Simulation summary

According to DFT (r2SCAN), the (20-1) surface of Ag4In3Sb(SeO4)8 in C2/m has an E_surf of 0.32 J/m2.

At the DFT (r2SCAN) level, Mo3Pd13 in Amm2 shows an incompressibility of 203 GPa.

According to r2SCAN+rVV10, the Bi2SbTe3 (0001) surface in P-3m1 has a vacuum work function of 4.51 eV.

At the the study of doping limits (r2SCAN, against HSE06's band edges) level, Ga2GeS in I-42d shows an n-type dopability limit below the conduction-band minimum (CBM) of 0.29 eV and a Fermi-level limit for hole doping, measured upward from the top of the valence band of 0.21 eV.

According to the study of a defect (r2SCAN, against HSE06's band edges, with one trapped carrier's self-interaction removed), a beryllium interstitial in cubic pyrochlore calcium pyrotantalate has an E_form (mid-gap Fermi level, growth conditions favoring the defect) of -0.33 eV and an interstitial formation energy at mid-gap (elemental reference) of -1.74 eV.

According to hybrid DFT (HSE06), Ca3SnV4(PO4)8 in Cm (remark: the magnetic order is undecided) has a maximum magnetic moment on an individual atom of 0.78 μB, a μ_0M_s of 0.00 T and an energy gain of the FM state over the most stable alternative spin configuration of -3 meV per magnetic atom.

At the r2SCAN+rVV10 level, ordered Mg0.75Hg0.25Se in P-43m shows a shear modulus μ of 16 GPa and an E-modulus of 43 GPa.

According to DFT (r2SCAN), perovskite calcium hafnate has a depth of the hole polaron level of 1.89 eV and an EST (hole) of 0.661 eV.